First-principles data

DD-r2SCAN gives N on O's site in hexagonal La2O3 [P-3m1] (net spin 0 μB at charge +1 and 1 μB at charge 0, in a metastable form at charge +1) (remark: one charge is never the lowest (negative U); a lower electronic state was found; the host also self-traps holes; such values missed their lab check) an optical ionization energy (vertical) for hole detrapping from charge +1 of 5.92 eV.